Simulation summary

We ran DSH on Sr2B2S5 in P1 and found that its computed band gap is 4.8 eV.